Computed values

Formula & Symmetry & Method & Remark & Top optical phonon [cm-1] \\
\hline
Ba$_{3}$FeBi$_{2}$O$_{9}$ & #164 & PET-OMat-S (machine-learned potential) & without LO-TO splitting & 605 \\